When Mo(N(CH₃)₂)4(ads) → Mo(CH₃NCH₂)(N(CH₃)₂)3(ads) + H(ads) on the Mo(321) surface precovered with 6.6 CO per nm² (1.67 nm² of surface per periodic cell) is calculated with harmonic transition-state theory on RPBE//rev-vdW-DF2 (remark: may be too fast, as any rise to the separated fragments isn't counted), the log10 of the reactive uptake coefficient at 300 °C, excluding site blocking by the layer is -21.1.
When the reaction NH3* → NH2* + H* on Rh(211) precovered with 1.7 hfac per nm² (1.78 nm² cell, hfac: hexafluoroacetylacetonate) is calculated with harmonic transition-state theory on rev-vdW-DF2 (remark: this method missed its lab check on clean surfaces' barriers; the layer has a lower arrangement that the search missed; the search may have missed a lower arrangement of the layer; any barrier to entering the layer is left out), the log10 of the reactive uptake coefficient at 300 °C, excluding site blocking by the layer is 0.0.
When Ir(CH₂CHCH₂)₃* → Ir(CH₂CHCH₂)₂(CH₂CCH₂)* + H* on Ir(111) already carrying 1.9 × 10¹⁴ CH₂CHCH₂/cm² (1.61 nm² of surface per periodic cell) is calculated with harmonic transition-state theory on RPBE//rev-vdW-DF2 (remark: any barrier to entering the layer is left out; may be too fast, as any rise to the separated fragments isn't counted), the log10 of the reactive uptake coefficient at 300 °C, excluding site blocking by the layer is -21.1.
We ran harmonic transition-state theory on RPBE//rev-vdW-DF2 on the reaction Ru(chd)(CO)3* → Ru(CO)3* + chd* on Ru(10-15) precovered with 5.9 NH per nm² (1.69 nm² cell, chd: 1,3-cyclohexadiene) (remark: the layer rearranges into a higher form than its reference, and a lower one may exist; the search may have missed a lower arrangement of the layer; DFT didn't follow the whole path; may be too fast, as any rise to the separated fragments isn't counted) and found that its log10 of the reactive uptake coefficient at 300 °C, excluding site blocking by the layer is -20.6.